First-principles data

With DFT-PBE, we obtain for alpha-quartz-type carbon dioxide (pressurized to 7.5 GPa) a CBM effective mass of 1.10 m_e.

With DFT-PBEsol, we obtain for GeSi$_2$N$_4$ (Pm, #6) (under biaxial strain of +2.4% in the (001) plane, other dimensions fixed) a CBM effective mass of 0.38 m_e.

With DFT-r2SCAN, we obtain for Al2Zr2O7 (C2/m) (at 8 GPa) a CBM effective mass of 1.28 m_e.

Calculations on zincblende aluminium antimonide (+2% biaxial strain parallel to (111)) with DFT-PBE yield a CBM effective mass of 0.16 m_e. In the lab, unstrained AlSb (F-43m) shows an electron mass of 0.3 m_e (approximate).

With DFT (LDA), we obtain for Al$_4$Te$_2$SeS (P3m1, #156) (at the lattice parameters of Ga$_4$Te$_2$SeS) a CBM effective mass of 0.39 m_e.

Calculations on nitratine (nitrate of soda) with DFT (LDA) yield a CBM effective mass of 2.30 m_e.

With DFT-r2SCAN, we obtain for GeZr$_2$O$_6$ (C222, #21) a CBM effective mass of 0.65 m_e.

With rev-vdW-DF2, we obtain for Sc$_2$Ge$_2$Te$_5$ (P$\bar{3}$m1, #164) a CBM effective mass of 0.50 m_e.

Calculations on Lu$_2$Si$_3$N$_4$O$_3$ (P$\bar{4}$2$_1$m, #113) with AM05 yield a CBM effective mass of 0.47 m_e.

With DFT-PBE, we obtain for Al$_2$TaNbO$_8$ (Cm, #8) (-1% biaxial strain parallel to (001)) (remark: doubtful) a CBM effective mass of 2.86 m_e.

Calculations on ScInN2 (P4/mmm) with DFT-PBE yield a CBM effective mass of 0.12 m_e.

Calculations on Zr$_3$Si$_3$N$_8$ (R$\bar{3}$m, #166) with DFT-PBEsol yield a CBM effective mass of 0.50 m_e.

Calculations on ordered GaP$_{0.2}$As$_{0.8}$ (R3m, #160) (+1% biaxial strain parallel to (0001)) with DFT-r2SCAN yield a CBM effective mass of 0.07 m_e.

Calculations on InGa$_5$N$_6$ (Cm, #8) (under uniaxial strain of +3% in the [100] direction, other dimensions fixed) with PBE+D3(BJ) yield a CBM effective mass of 0.12 m_e.

With DFT-r2SCAN, we obtain for ordered ZnS$_{0.5}$Se$_{0.5}$ (P3m1, #156) (uniaxial [11$\bar{2}$0] strain of +1.5%) a CBM effective mass of 0.16 m_e.

Calculations on a 2D sheet of SiPH$_6$F with TPSS yield a CBM effective mass of 1.21 m_e.